compound, space group, case, functional, remark, result
zinc-blende GaP, F-43m, "As on Ga's site, charge +2, atom: P with 1 As at 2.35 Å and 3 Ga at 2.42 Å, 2.4 Å from the defect", PBEsol ΔSCF on r²SCAN geometries, "such values missed their lab check, which had only other elements; metastable, as the same atoms form a lower defect; one k-point can split like atoms by about 0.3 eV; less sure, as charge may have moved towards the hole", P 2p XPS chemical shift relative to the defect-free host 1.23 eV
ZrSiO4, I41/amd, "La on Zr's site next to P on Si's site, charge 0, atom: P with 4 O at 1.53 to 1.55 Å, part of the defect", HSE06 ΔSCF on r²SCAN geometries, "such values missed their lab check, which had only other elements", ΔEB(P 2p) relative to P_Si (q = +1) -0.45 eV
zincblende InP, F4̄3m, "antisite P on the In sublattice neighboring Sn on the In site, charge +1, atom: P with 3 P at 2.24 Å, part of the defect", HSE06 ΔSCF on r²SCAN geometries, "such values missed their lab check, which had only other elements; one k-point can split like atoms by about 0.3 eV", P 2p XPS chemical shift relative to the defect-free host 1.89 eV
HfSiO₄, I4₁/amd, "P on the Si site neighboring a Hf monovacancy, charge -1, atom: P with 4 O at 1.50 to 1.56 Å, part of the defect", HSE06 ΔSCF on r²SCAN geometries, "such values missed their lab check, which had only other elements", ΔEB(P 2p) relative to P_Si (q = +1) -1.15 eV